First-principles data

Within DFT-HSE06, Al on Si's site next to N on Si's site in diamond cubic Si (Fd-3m) (in its lowest form at each charge) is found to have a defect level E(0/-1) − Ev, hydrostatic strain with ΔV/V₀ = +1.5% of 1.010 eV, a charge transition level ε(0/-1) relative to the VBM at +2% biaxial strain in the (001) plane, most favorable defect orientation of 0.744 eV, a Fermi level above EV at which the stable charge state changes between 0 and -1, for the lowest-energy defect orientation at -1% strain under uniaxial stress along [110] of 0.983 eV and a Fermi level above EV at which the stable charge state changes between 0 and -1, for the lowest-energy defect orientation at +1% strain under uniaxial stress along [110] of 0.954 eV.